First-principles data

compound & case & functional & remark & isotropic ⁶⁷Zn hyperfine coupling [MHz] & principal ⁶⁷Zn hyperfine value (smallest in size) [MHz] & principal ⁶⁷Zn hyperfine value (middle in size) [MHz] & principal ⁶⁷Zn hyperfine value (largest in size) [MHz] \\
\hline
a-Ga-Zn-O (cation ratio Ga:Zn = 2:1) & Zn atom (neighbours O at 1.95, 1.98, 1.98 and 1.98 Å; nearest metal Zn at 2.96 Å; 3.92 Å from the defect) at an O vacancy (charge +1; the missing O was bonded to 2 Ga and 1 Zn; nearest metals Ga at 1.7 Å, Ga at 1.8 Å, Zn at 2.1 Å, Zn at 3.1 Å and Ga at 3.3 Å) & HSE06 on r2SCAN geometries & not checked against measurements; a learned potential made the glass; the isotropic part lacks core polarization; this form is never the stable one in HSE06 & 18.0 & 17.1 & 17.3 & 19.6 \\